Crystal, Space group, Case, Theory, Calculated least direct gap [eV], lab value
rutile tin(IV) oxide, "P4_2/mnm, #136", on the r2SCAN structure, QSGW with the vertex, 4.08, band gap = 3.5 eV (approximate)
sulvanite Cu3VS4, P-43m, -, r²SCANh, 2.21, -
ScSI, Pmmn, -, RPBE, 1.90, -
Sn2P2S6, Pc, -, AM05, 2.05, -